{"formula": "Ga2 Mn1 Ru1", "sg": "#139", "xc": "r²SCAN", "magnetic moment [μB/atom]": 0.0}
{"formula": "S2 Sc1", "sg": "#12", "xc": "r²SCAN", "magnetic moment [μB/atom]": 0.0}